DFT results

Compound; System; Method; Remark; k∥-conserving fraction of electron reflection; Probability of electron reflection into another band
bcc Mo(211) roughened by a two-layer-high mound of about one monolayer of its own atoms; 146 Å² surface cell; DFT-r2SCAN; not checked against measurements; 0.26; 0.45
CsCl-type RhAl(110) capped with a thin melt-quenched SiC layer; layer coverage 44 nm⁻², mean over 2 configurations, surface supercell area 100 Å²; DFT-r2SCAN; "not checked against measurements; a learned potential made the layer; a wider cell would probably scatter more"; 0.53; 0.29
P21/m AuAl(010) roughened by a half-monolayer strip of its own atoms between two straight steps; steps about 12.7 Å apart, 160 Å² surface cell, cell with β = 92°; DFT-r2SCAN; not checked against measurements; 0.39; 0.58
bcc W(110) under a thin melt-quenched SiC layer; layer of 44 atoms per nm², mean of 2 samples, 114 Å² surface cell; DFT-r2SCAN; "not checked against measurements; a learned potential made the layer"; 0.34; 0.40